First-principles data

r²SCAN+rVV10 run on Cl at the coincidence interface between Mo(110) and bilayer graphene, lowest-energy site, 1 solute per 1.12 nm² of interface area, 16:22 surface unit-cell matching, 6.2° relative rotation, graphene strains -0.1% and -2.6% (remark: an idealized interface, with no sites tried inside the graphene; a lower, rearranged form isn't counted) finished: shortest Cl-Mo distance from the solute = 2.44 Å, shortest Cl-C distance from the solute = 2.86 Å, Bader charge of the Cl solute = -0.72 e, Hirshfeld magnetic moment of the Cl solute = 0.00 μB, Voronoi volume of the Cl solute = 17.2 Å³